DFT results

At the r2SCAN level, EuBe2P2 (P-3m1) shows an electrons per atom (filled shells, Eu 5d) of 1.7, an electrons per atom (filled shells, Eu 4f) of 6.8, a band centre from the Fermi level (filled shells, Eu 4f) of -0.36 eV, an electrons per atom (filled shells, P 3p) of 3.7 and a band centre from the Fermi level (filled shells, P 3p) of -3.63 eV.
At the r2SCAN level, Zr5AuSb3 (P63/mcm) shows an interband ε2 (3 eV) of 12 and an interband ε2 (5 eV) of 14.
At the r2SCAN level, Zr2Cu5Al (Pbam) shows a volume of 15 Å³/atom.
At the r2SCAN level, monoclinic Mg2MnTaN4 (P2/m, no. 10) shows a plasma frequency of 2.21 eV, a rms Fermi velocity of 3.37 ×10⁵ m/s, a resistivity times mean free path of 36.1 ×10⁻¹⁶ Ω m², a lowest plasma frequency of 1.70 eV, a highest plasma frequency of 2.60 eV and a resistivity times mean free path along best axis of 28.0 ×10⁻¹⁶ Ω m².
At the r2SCAN level, monoclinic VNi4Ga (C2/m, no. 12) (remark: metallic, and in good metals electrons carry most of the heat) shows a bulk over shear modulus of 2.67, a longitudinal sound speed of 6.00 km/s, a transverse sound speed of 3.00 km/s, a mean sound speed of 3.37 km/s, a Debye temperature of 447 K and a minimum lattice thermal conductivity of 1.3 W/(m K).
At the r2SCAN level, trigonal Hf3ZrSb2As2 (P3m1, no. 156) (remark: metallic, and in good metals electrons carry most of the heat) shows a bulk over shear modulus of 1.85, a longitudinal sound speed of 4.59 km/s, a transverse sound speed of 2.57 km/s, a mean sound speed of 2.86 km/s, a Debye temperature of 305 K and a minimum lattice thermal conductivity of 0.69 W/(m K).
According to r2SCAN, cubic antiperovskite Mg3AsN has a distance to the next valence band of 0.00 eV.
According to r²SCAN+rVV10, orthorhombic Ba2HfAs3 (Cmcm, no. 63) has a mean interband ε2 from 800 to 2500 nm of 2.8.
At the r²SCAN+rVV10 level, CdAsSe2Cl (C2/m) shows a band centre from the valence band top (filled shells, Se 4p) of -2.65 eV, an electrons per atom (filled shells, Cl 3p) of 5.7 and a band centre from the valence band top (filled shells, Cl 3p) of -2.63 eV.
At the r2SCAN level, monoclinic Ca2Ir2Ga3Al (Cm, no. 8) shows a computed band gap of 0.0 eV.
According to r²SCAN+U+rVV10, monoclinic Ag3MoCl7 (Cm, no. 8) has an energy above hull of 84 meV/atom and a density of 4.00 g/cm³.
At the r²SCAN+U level, tetragonal CsBa2Mn2F11 (I4/mmm, no. 139) shows a field gradient Vzz (Cs) of -8.06 ×10²¹ V/m², a field gradient's asymmetry (Cs) of 0.00, a quadrupole coupling size (Cs) of 0.669 MHz, a highest NQR line (Cs) of 0.143 MHz, a field gradient Vzz (Ba) of -1.90 ×10²¹ V/m² and a field gradient's asymmetry (Ba) of 0.00.